| Crystal | Symmetry | System | Functional | Result |
|---|---|---|---|---|
| cubic InSc16Ge7Se32 | P-43m | - | HSEsol | formation enthalpy -1.40 eV/atom |
| GdCo12B6 | R-3m | - | r2SCAN | average volume per atom 9.8 Å^3/atom |
| rhombohedral FeLaO3 | - | (10-14) surface | the study of adsorption in HSE06 (starting from r2SCAN's structures) | HSE06 adsorption energy of OH 0.79 eV |
| Ruddlesden-Popper Mn3Ca4O10 | - | - | r2SCAN+U | magnetic moment per atom 0.00 μB/atom |